Simulation summary

a-InGaZnO4 (6.9 OH/nm²), O atom (in AlClHO; bonded to H and Al, and to Zn of the surface) of the adsorbed product of the step O-AlCl2* + H2O → O-AlCl(OH)* + HCl (earlier: AlCl3 monomer binds at O-H and loses Cl as HCl), coverage 0.86 per nm² by PBEsol ΔSCF on r2SCAN+rVV10 geometries (remark: not checked against measurements; one small patch, and a learned potential made the glass; the surface is metastable, as it has a lower form; the product may have lower forms) → XPS chemical shift of O 1s vs. O bonded to 2 H in H2O(g) -3.28 eV